the reaction Rh(CH2CHCHCH)(Cp)* → Rh(Cp)* + CH2CHCHCH* on Rh(111) by r2SCAN+rVV10//rev-vdW-DF2 (remark: this method puts whole depositions too far uphill; the slab's lower magnetic state isn't used) → reaction energy (each species adsorbed separately) -0.01 eV
gas-phase dissociative ionization e⁻ + TaCl4(StBu) → TaCl3(StBu)⁺ + Cl + 2 e⁻ by B2GP-PLYP-D3(BJ)//ωB97X-D3(BJ) (remark: not checked against measurements) → thermochemical threshold energy at 0 K 10.12 eV
alpha-Ti [P6_3/mmc], V_Ti-Zr_Ti associate, at the lowest point of the migration energy curve by RPBE (remark: a rival form or path lies close; the same calculation in PBEsol missed its lab check) → relaxation volume -1.0 Å³
amorphous In-Ga-Zn oxide (In:Ga:Zn = 4:1:1), O atom (bonded to 4 In at 2.10 to 2.31 Å), defect-free, quenched sample 1 by HSE06 on r2SCAN geometries (remark: such values missed their lab check; a learned potential made the glass) → quadrupole coupling C_Q of ¹⁷O -2.29 MHz
bare anatase TiO2 (101) slab, etch step *OH + *OH → *O + H2O(g) (H2O forming from OH and a neighbouring OH; once the site has reacted with 2 HCl), 1.16 nm² supercell by HSE06-D3(BJ)//r2SCAN+rVV10 (remark: not checked against measurements) → desorption energy of the gaseous product 0.69 eV
gaseous CoCl3, name: cobalt trichloride by ωB97M-V without VV10//ωB97X-D3(BJ) (remark: not checked against measurements) → mean static electronic polarizability 12.1 Å³
tetragonal Ta2Si [I4/mcm], randomly located silicon vacancy defects (V_Si), 19% of Si sites, equivalent to 6.2 per 100 total lattice sites by PBEsol → density of states at the Fermi level 0.68 states/(eV atom)
amorphous InGaZnO4 (cooled at 3 K/ps), O atom (bonded to 2 In, 1 Ga and 1 Zn; 2.88 Å from the defect) at interstitial H (charge -1; as H on metal; nearest metals Zn at 1.7 Å, In at 1.8 Å, In at 2.8 Å, Ga at 3.3 Å and Zn at 3.5 Å) by r2SCAN (remark: not checked against measurements; a learned potential made the glass; usually not the lowest form at this charge; without the cell's charged background, about 0.2 eV higher per unit of positive charge; with the core hole its sign may differ) → initial-state O 1s binding-energy shift (relative to its element's mean in the defect-free film) 0.18 eV, initial-state O 1s binding-energy shift (relative to the same atom without the defect) -0.13 eV
α-cristobalite SiO2(101) with 4.9 single silanols per nm², band of the antisymmetric N-H stretch of NH2 bonded to Mo (one mode per cell) at the reacting site after the step O-MoCl4* + NH3 → O-MoCl3(NH2)* + HCl (earlier: MoCl5 binds at O-H and loses Cl as HCl), 1.6 nm² cell by r2SCAN+rVV10 (remark: such values missed their lab check in r2SCAN+rVV10; the product may have lower forms) → harmonic wavenumber 3550 cm-1, anharmonic wavenumber (Morse estimate) 3390 cm-1, harmonic wavenumber with D in place of H 2621 cm-1
cubic GaAs [F-43m], Mn_Ga at the Ga core of the 90° Shockley partial dislocation, Burgers vector 1/6⟨112⟩, line along ⟨110⟩, glide plane (111), core structure: glide set, with the double-period reconstruction, one defect per 16.0 Å of line by HSE06 on r2SCAN geometries (remark: not checked against measurements; includes the potential of a charged line, which depends on the cell) → transition level above the bulk valence band (+1/-1, at the core) 0.73 eV
stepped H-terminated 4H-SiC(0001) surface with bilayer-high steps, reaction CH3(g) + H* → CH4(g) (abstraction by a radical) at a surface C atom at a step's edge, 2.62 nm² supercell by ωB97M-V//r2SCAN+rVV10 (remark: not checked against measurements) → adsorption energy before reaction (negative if bound) -0.18 eV, reaction energy (from the separated reactants to the separated products) -0.20 eV, reaction energy (from the separated reactants to the adsorbed products, before desorption) -0.37 eV, desorption energy of the gaseous product 0.17 eV
bare Co(0001), bis(ethylcyclopentadienyl)ruthenium adsorbed, 0.84 nm² cell by r2SCAN+rVV10 (remark: a lower, reacted state exists; crowded by its periodic images) → shortest distance from the molecule's C to the surface's Co 2.28 Å, elongation of the molecule's most stretched C-H bond on adsorption 4 %, net Bader charge of the adsorbed molecule -0.12 e
gaseous WH2Cl2, name: dichlorodihydridotungsten by ωB97M-V without VV10//ωB97X-D3(BJ) (remark: not checked against measurements) → mean static electronic polarizability 10.9 Å³
clean TiN (100) facet, reaction HfCl4 → HfCl3* + Cl* at a full inhibitor layer of 3-hexyne (bound by hexyne → C6H9* + ½ H2; 2.8 per nm²), less one molecule per cell,, surface cell area 1.78 nm² by r2SCAN+rVV10 (remark: its electronic state is in doubt) → reacting Hf-Cl distance at the transition state 3.89 Å, reacting Hf-Ti distance at the transition state 3.24 Å, reacting Cl-Ti distance at the transition state 3.05 Å
polar orthorhombic (Pca21) ZrO2 with Al on 6.25% of the cation sites, Ga on 6.25% of the cation sites and compensating vacancies on 3.12% of the O sites, stress-free, one quasi-random Zr28Al2Ga2O62 cell, uniform polarization reversal through the tetragonal structure by HSE06 on r2SCAN+rVV10 geometries (remark: not checked against measurements; the polar phase is strongly distorted; the tetragonal structure is distorted; the reversed state isn't stable) → barrier to reach the tetragonal phase 5.9 meV per formula unit
beta-Si3N4 (0001) surface, 6.0 NH2/nm² + 6.0 NH/nm², reaction N-H* + HfCp(NMe2)3 → N-Hf(NMe2)3* + CpH (first ligand exchange), 1.50 nm² supercell by transition-state theory on r2SCAN+rVV10 (remark: this method missed its lab check on barriers; a higher saddle may lie on the way) → log10 of the rate constant of crossing the barrier in s⁻¹ (from the adsorbed state, 100 °C) -13.0, log10 of the rate constant of crossing the barrier in s⁻¹ (from the adsorbed state, 200 °C) -7.4, log10 of the rate constant of crossing the barrier in s⁻¹ (from the adsorbed state, 300 °C) -3.9, log10 of the rate constant of crossing the barrier in s⁻¹ (from the adsorbed state, 400 °C) -1.3
the reaction SiICH2CHCH2* → SiCH2CHCH2* + I* on Si-terminated PtSi(011) (axes b < a < c) by harmonic transition-state theory on rev-vdW-DF2 (remark: this method missed its lab check on barriers) → log10 of the forward rate constant in s⁻¹ (200 °C) 8.6, log10 of the forward rate constant in s⁻¹ (300 °C) 9.3, log10 of the forward rate constant in s⁻¹ (400 °C) 9.8, log10 of the backward rate constant in s⁻¹ (300 °C, per site at unit coverages) 7.0
gas-phase dissociation Si(NMe2)(OMe) → Si(NMe2) + OCH3 by r2SCAN-D4//ωB97X-D3(BJ) (remark: not checked against measurements) → bond dissociation energy at 0 K 4.30 eV
the aqueous reaction H2O2 + GeH(OH)(GeH3)2 → H2O + Ge(OH)2(GeH3)2, undissociated molecules at 1 mol/L in pure water, no explicit solvent by LC-ωPBE-D3(BJ)/SMD//B3LYP-D4 (remark: checked against only a few measurements) → Gibbs energy of reaction at 25 °C -376.2 kJ/mol
nickel substituted on the Cu sublattice at the symmetric (101)[010] tilt grain boundary in θ-CuAl2, solute coverage 1.08 atoms/nm² by r2SCAN + Landauer transport (remark: this method missed its lab check on pure metals' clean boundaries; a lower structure of the clean boundary exists; may not be converged) → specific resistance added to the clean boundary's 0.019 fΩ m², specific resistance 0.688 fΩ m², mean electron reflection probability 40.2 %, Landauer conductance per area 0.5840 ×10¹⁵ S/m²
wurtzite GaN containing 33.3 at.% gadolinium relative to total cations, (0001) film, εxx = εyy = 0%, single SQS cell (Ga32Gd16N48) by r2SCAN+rVV10 → mean Bader charge of Ga 1.61 e, mean Bader charge of Gd 1.88 e, mean Bader charge of N -1.70 e
CH2CHCHC(ads) → CHCHCHC(ads) + H(ads) on Al-terminated Al3Ti(110) by harmonic transition-state theory on optB88-vdW//rev-vdW-DF2 (remark: the same calculation in rev-vdW-DF2 missed its lab check on barriers) → log10 of the forward rate constant in s⁻¹ (200 °C) 0.3, log10 of the forward rate constant in s⁻¹ (300 °C) 2.7, log10 of the forward rate constant in s⁻¹ (400 °C) 4.3, log10 of the backward rate constant in s⁻¹ (300 °C, per site at unit coverages) 2.1
hcp Ru [P6_3/mmc], V_Ru-Ti_Ru associate, at the lowest point of the migration energy curve by PBEsol (remark: a rival form or path lies close; this method missed its lab check) → lowest principal value of the elastic dipole (positive if it expands the crystal) -6.5 eV, middle principal value of the elastic dipole (positive if it expands the crystal) -5.9 eV, highest principal value of the elastic dipole (positive if it expands the crystal) -2.6 eV
reaction step c-C5H5* → CHCHCHCHCH* over Ni(111) by harmonic transition-state theory on RPBE//rev-vdW-DF2 → log10 of the forward rate constant in s⁻¹ (200 °C) 2.4, log10 of the forward rate constant in s⁻¹ (300 °C) 4.2, log10 of the forward rate constant in s⁻¹ (400 °C) 5.4, log10 of the backward rate constant in s⁻¹ (300 °C) 9.9